Simulation summary

formula & symmetry & theory & energy of mixing from TeAsI and TePI in the P3m1 structure [meV/atom] \\
\hline
monoclinic Te$_{2}$AsPI$_{2}$ & Pm & RPA@r2SCAN & -10.49 \\